amorphous In-Ga-Zn oxide (In:Ga:Zn = 1:3:2), O atom (bonded to 2 Ga and 2 Zn; 3.57 Å from the defect) at an O vacancy (charge +2; the missing O was bonded to 2 In and 1 Ga; nearest metals Ga at 2.0 Å, Ga at 2.4 Å, In at 2.4 Å, In at 3.0 Å and Ga at 3.0 Å) / HSE06 on r2SCAN geometries (remark: such values missed their lab check; a learned potential made the glass; includes a lasting rearrangement of the glass) / oxygen-17 quadrupolar coupling C_Q: 2.09 MHz
gas-phase dissociative ionization e⁻ + 4-MeC6H4NH2 → C7H7 (SMILES Cc1cc[c]cc1) + NH2⁺ + 2 e⁻, parent molecule: 4-methylaniline / PBE0-D3(BJ)//ωB97X-D3(BJ) / thermochemical threshold E$_{th}$(0 K): 15.51 eV